formula  symmetry  case  method  computed bandgap energy [eV]
ZnHg2SSe2  P3m1  at 1.5 GPa  HSE12s  0.00
trigonal Ni2Cu  P-3m1  (0001) in-plane biaxial strain of +0.75%  LDA (VWN)  0.00
orthorhombic Rb2AgCl  Cmcm  cell parameters taken from Cs2AgCl  r2SCAN  0.00
orthorhombic TiNb3C4  Pmm2  -  HSE06  0.00